Computed values

Si-O bond breaking by HF(aq) in SiO$_{2}$ modeled as a SiF$_{3}$-OSi(OH)$_{2}$F cluster, 3 further explicit waters, etchant at 1 mol/L, associative path | ωB97M-V/SMD//B3LYP-D4 (remark: this method missed its lab check; in ωB97M-V/SMD it lies below a neighboring minimum, so is no barrier from that side) | ΔG(separated reactants → H-transfer TS3) at 25 °C: -0.2 kJ mol⁻¹
sinoite (Si$_{2}$N$_{2}$O), $\mathrm{Sn_{i}}$ diffusion, path: the lowest for long-range travel along one line, charge 0 | r²SCAN (remark: a rival form or path lies close; not checked against measurements) | activation energy for migration under hydrostatic strain, volume change -1.5%: 1.154 eV | activation energy for migration under hydrostatic strain, volume change +1.5%: 0.893 eV | E$_{m}$ at -2% biaxial (001) in-plane strain: 1.344 eV | E$_{m}$ at +2% biaxial (001) in-plane strain: 0.796 eV | migration barrier E$_{m}$, uniaxially stressed along [100] to -1% strain: 0.967 eV | migration barrier E$_{m}$, uniaxially stressed along [100] to +1% strain: 1.059 eV
(Zn, Hf)-codoped w-GaN with Zn on 25% and Hf on 25% of cation sites, stress-free, one quasi-random Ga24Zn12Hf12N48 cell | r²SCAN (remark: the same calculation in r2SCAN+rVV10 missed its lab check) | ε$_{xx}$^∞ (x ⊥ c): 6.07 | high-frequency dielectric constant parallel to the c axis: 6.25
the aqueous cleavage of the Si-N bond of Si(OH)3-NH2 (a cluster model of silicon nitride) by water (helped by ethylenediamine), 3 further explicit waters, etchant at 1 mol/L, associative path | ωB97M-V/SMD//B3LYP-D4 (remark: this method missed its lab check) | relative Gibbs energy of the pre-reactive complex (25 °C, separated reactants as zero): 7.4 kJ mol⁻¹ | activation free energy ΔG‡ from the isolated reactants to TS1 at 25 °C (H transfer with formation of the Si-O bond): 42.0 kJ mol⁻¹ | free energy of intermediate 1 (adduct) at 25 °C with respect to the separated reactants: 8.5 kJ mol⁻¹ | relative Gibbs energy of the adduct INT2 (25 °C, separated reactants as zero): -12.3 kJ mol⁻¹ | G$_{rel}$ of the 3rd TS (Si-N bond-breaking step, T = 25 °C, zero at isolated reactants): 3.0 kJ mol⁻¹ | Gibbs energy ΔG of the post-reactive complex relative to the reactants at infinite separation (25 °C): -37.2 kJ mol⁻¹
amorphous In-Ga-Zn-O (In:Ga:Zn = 1:1:2), O atom (bonded to 2 In and 2 Zn; 3.24 Å from the defect) at interstitial H (charge +1; as a hydroxyl; nearest metals Zn at 2.3 Å, Zn at 2.5 Å, Ga at 2.5 Å, In at 2.9 Å and Ga at 3.0 Å) | r²SCAN (remark: such values missed their lab check; a learned potential made the glass; the sign means little, as η is near 1) | ¹⁷O quadrupolar coupling constant C_Q: -1.63 MHz | EFG asymmetry parameter η: 0.96
gaseous Ir(NH2), name: amidoiridium | B2GP-PLYP-D3(BJ)//ωB97X-D3(BJ) (remark: not checked against measurements) | first adiabatic ionization energy: 8.08 eV
AlH(N(CH3)2)2 adsorbed on Al/Sc-terminated Al3Sc(111) | detailed balance with unit sticking on rev-vdW-DF2 (remark: this method missed its lab check on binding energies) | log10(k$_{d}$/s⁻¹) for desorption at 200 °C: -3.4 | log10(k$_{d}$/s⁻¹) for desorption at 300 °C: 0.3 | log10(k$_{d}$/s⁻¹) for desorption at 400 °C: 2.9
unimolecular gas-phase decomposition of HfF$_{2}$(NH$_{3}$) to HfF$_{2}$ + NH$_{3}$ | PBE0-D3(BJ)//ωB97X-D3(BJ) (remark: not checked against measurements; the spin-orbit correction may lower a closed shell slightly too much) | bond dissociation energy at 0 K: 0.94 eV